[HSE] Lu3Zn2P3O2 [P3m1]: calculated band gap = 1.14 eV